DFT results

1. BAlP2 (R3m), (11-20) surface, 5.3 Å film: PBE+D3 electron affinity χ 3.94 eV
2. monoclinic AlGaO3, (1 0 0) facet, d_slab = 5.9 Å: WC electron affinity χ 4.16 eV
3. AlGaInPSb2 (P2_1): HSE06@PBE computed width of the largest electronic gap close to E_F 0.801 eV, computed E_gap (HOMO-LUMO) 0.801 eV
4. intermetallic TaW (Pm-3m), (1 1 0) facet, d_slab = 9.2 Å: WC near-Fermi-level density of states (DOS, window half-width ≈ 0.2 eV) 0.839 states/eV per atom
5. hexagonal close-packed magnesium, (10-10) facet, d_slab = 22.0 Å: GGA-PBEsol near-Fermi-level density of states (DOS, window half-width ≈ 0.2 eV) 0.475 states/eV per atom
6. fcc Ir (Fm-3m), (001) surface, 5.8 Å film: PET-MAD-S 1.6 (machine-learned potential) surface energy 3.00 J/m^2
7. beta-germanium nitride: HSE06@PBE computed E_gap 3.30 eV
8. GeO4Si (Cmmm), (0 1 0) facet, d_slab = 15.5 Å: GGA-PBEsol computed E_gap 2.04 eV
9. magnesium cadmium sulfide MgCd2S3 (Pmn2_1), Sb-on-S substitution (next to 4 Cd), Sb doping level: 16.7%: r²SCAN+D3(BJ) computed E_gap (HOMO-LUMO) 0.000 eV
10. zirconium titanium nitride Zr3TiN2 (Amm2), (0 1 0) facet, d_slab = 15.4 Å: GGA-PBE work function Φ 3.35 eV
11. BaLaGaO4 (I4mm), (100) surface, 7.9 Å film: GGA-PBE computed E_gap 2.11 eV
12. δ-gallium selenide, free-standing 2D crystal, 4L: PET-OMat-S+D3(BJ) (machine-learned potential) cleaving energy 0.31 J/m^2
13. intermetallic RhCu2 (I4/mmm): PET-MAD-S 1.6 (machine-learned potential) cell volume per atom 12.3 Å^3/atom
14. tungsten molybdenum silicide WMoSi4 (Imma), (1 1 0) facet, d_slab = 7.8 Å: LDA (remark: doubtful: it includes the strain energy of another functional's geometry) surface energy 2.85 J/m^2
15. SeTaTe3W (Pm): GGA-PBEsol avg. distance from Se to its 3 NNs 2.634 Å
16. Tm2CdS4 (Fd-3m): LDA cell volume per atom 23.3 Å^3/atom